Simulation summary

Formula & Symmetry & System & Functional & Remark & Result \\
\hline
Fe3CoPdNi & Amm2, orthorhombic & +0.75% [001] uniaxial strain & EAM (force field) & - & E_strain 0.101 meV/atom; applied uniaxial stress (σ > 0 for tension) 0.365 GPa \\
Ga5Al5C6N2 & P3m1, trigonal & +3.6% [11-20]/[1-100] shear strain & PET-OMat-S (machine-learned potential) & - & E_strain 4.826 meV/atom; shear stress component 3.575 GPa \\
Ba2ZrPbO6 & Fm-3m & +1.5% biaxial strain in the (111) plane, other dimensions held & DFT (PBEsol) & - & E_strain 6.207 meV/atom; average of the two in-plane principal stresses (tension taken as positive) 4.619 GPa \\
AlFeP2S6 & - & sheet, +1.2% uniaxial strain along a shortest lattice vector & PET-OMat-S (machine-learned potential) & - & E_strain 1.006 meV/atom; 2D uniaxial stress σ (positive in tension) 0.893 N/m \\
Co3C & Pnma, orthorhombic & -3.6% [100] uniaxial strain & MACE-MPA-0 (machine-learned potential) & - & E_strain 10.59 meV/atom; applied uniaxial stress (σ > 0 for tension) -10.84 GPa \\
HgZnSSe & R3m & +2% biaxial strain in the (0001) plane & DFT (PBEsol) & - & E_strain 5.772 meV/atom; average of the two in-plane principal stresses (tension taken as positive) 1.916 GPa \\
Rb2SrPbBr6 & P21/c, monoclinic & -3.6% [100] uniaxial strain & PET-OMat-S (machine-learned potential) & - & E_strain 3.786 meV/atom; applied uniaxial stress (σ > 0 for tension) -0.833 GPa \\
α-Co & - & -3% biaxial strain parallel to (0001) & SevenNet-l3i5 (machine-learned potential) & - & E_strain 11.51 meV/atom; average of the two in-plane principal stresses (tension taken as positive) -6.292 GPa \\
alpha-GaAsO4 & P3121 & +1.5% biaxial strain in the (11-20) plane & DFT (PBE) & - & E_strain 1.200 meV/atom; average of the two in-plane principal stresses (tension taken as positive) 1.087 GPa \\
Fe4PtNi3 & C2/m & +2% biaxial strain in the (001) plane & EAM (force field) & - & E_strain 8.349 meV/atom; average of the two in-plane principal stresses (tension taken as positive) 5.475 GPa \\
GeBi2I2 & R-3m, rhombohedral & -1.2% biaxial strain parallel to (0001) & PBE+D3(BJ) & - & E_strain 2.239 meV/atom; average of the two in-plane principal stresses (tension taken as positive) -0.858 GPa \\
wurtzite InSb & P63mc, hexagonal & -0.8% biaxial strain parallel to (0001) & MACE-MPA-0+D3(BJ) (machine-learned potential) & - & E_strain 1.285 meV/atom; average of the two in-plane principal stresses (tension taken as positive) -0.752 GPa \\
ordered Mg0.5Zn0.5O & R3m, rhombohedral & +1.6% equibiaxial strain in (0001), other strain components zero & rigid-ion Morse (force field) & - & E_strain 5.710 meV/atom; average of the two in-plane principal stresses (tension taken as positive) 4.641 GPa \\
Cd2Zn6S6TeSe & Pm, monoclinic & +3% biaxial strain parallel to (100) & PET-OMAD-S (machine-learned potential) & - & E_strain 14.05 meV/atom; average of the two in-plane principal stresses (tension taken as positive) 3.293 GPa \\
WMoGe2Si2 & Amm2, orthorhombic & +1% biaxial strain parallel to (001) & DFT (r2SCAN) & - & E_strain 4.037 meV/atom; average of the two in-plane principal stresses (tension taken as positive) 4.463 GPa \\
CoAl & Cm & +2% biaxial strain in the (010) plane, other dimensions held & SevenNet-0 (machine-learned potential) & - & E_strain 9.455 meV/atom; average of the two in-plane principal stresses (tension taken as positive) 5.976 GPa \\
spinel CdAl2O4 & Fd-3m, cubic & ε = +1.6% along [001], all other strain components zero & MACE-MPA-0 (machine-learned potential) & - & E_strain 1.753 meV/atom; applied uniaxial stress (σ > 0 for tension) 3.236 GPa \\
Ta6Mo & C2/m, monoclinic & +2% [010] uniaxial strain & EAM (force field) & - & E_strain 3.225 meV/atom; applied uniaxial stress (σ > 0 for tension) 2.966 GPa \\
Na4SeSO8 & F222, orthorhombic & -2.4% [100] uniaxial strain & r²SCAN+D3(BJ) & - & E_strain 1.727 meV/atom; applied uniaxial stress (σ > 0 for tension) -1.825 GPa \\
Ni2GeSi & Pmn21 & +2% biaxial strain in the (001) plane, other dimensions held & PET-OMat-S (machine-learned potential) & - & E_strain 10.37 meV/atom; average of the two in-plane principal stresses (tension taken as positive) 6.134 GPa \\
In6Se7 & P21/m, monoclinic & +1.6% biaxial strain parallel to (001) & PET-OMAD-S (machine-learned potential) & - & E_strain 2.640 meV/atom; average of the two in-plane principal stresses (tension taken as positive) 1.023 GPa \\
MoSSe & P63mc, hexagonal & +1.6% biaxial strain parallel to (0001) & GFN1-xTB (tight binding) & doubtful: it relaxed to a cell whose proportions differ from the given one's by over 8% & E_strain 5.035 meV/atom; average of the two in-plane principal stresses (tension taken as positive) 2.574 GPa \\
WMoSe4 & P-6m2 & +1.6% biaxial strain in the (0001) plane, other dimensions held & PET-OMat-S+D3(BJ) (machine-learned potential) & - & E_strain 6.991 meV/atom; average of the two in-plane principal stresses (tension taken as positive) 3.409 GPa \\
Ba2TiSnO6 & P4/mmm, tetragonal & +1% equibiaxial strain in (001), other strain components zero & rigid-ion Morse (force field) & - & E_strain 2.877 meV/atom; average of the two in-plane principal stresses (tension taken as positive) 3.340 GPa \\
thiospinel ZnCo2S4 & - & -1.2% biaxial strain parallel to (110) & DFT (PBEsol) & - & E_strain 3.229 meV/atom; average of the two in-plane principal stresses (tension taken as positive) -2.707 GPa \\
SiGeP2O & P21, monoclinic & +1.5% biaxial strain parallel to (010) & SevenNet-l3i5+D3(BJ) (machine-learned potential) & - & E_strain 3.314 meV/atom; average of the two in-plane principal stresses (tension taken as positive) 2.043 GPa \\
Cd3ZnTe2Se2 & Cmm2, orthorhombic & +1% biaxial strain parallel to (010) & Stillinger-Weber (force field) & - & E_strain 1.707 meV/atom; average of the two in-plane principal stresses (tension taken as positive) 0.931 GPa \\
ordered Al0.75Ga0.25As & P-43m, cubic & +4.5% equibiaxial strain in (111), other strain components zero & GFN1-xTB (tight binding) & - & E_strain 36.22 meV/atom; average of the two in-plane principal stresses (tension taken as positive) 5.129 GPa \\
ordered In0.125Ga0.875P & P3m1, trigonal & +1% biaxial strain parallel to (0001) & GFN1-xTB (tight binding) & - & E_strain 2.164 meV/atom; average of the two in-plane principal stresses (tension taken as positive) 1.490 GPa \\
PbSnSSe & Pmm2, orthorhombic & -1.5% biaxial strain parallel to (001) & DFT (PBE) & - & E_strain 3.892 meV/atom; average of the two in-plane principal stresses (tension taken as positive) -1.393 GPa \\
SrNbSbS6 & P312 & +3% uniaxial strain along [0001], other dimensions held & DFT (PBEsol) & - & E_strain 2.572 meV/atom; applied uniaxial stress (σ > 0 for tension) 1.124 GPa \\
BiSb5Se9 & - & sheet, uniaxially strained in-plane by +2.4%, normal to a shortest lattice vector, remaining dimensions unchanged & DFT (PBEsol) & - & E_strain 3.394 meV/atom; 2D uniaxial stress σ (positive in tension) 1.627 N/m \\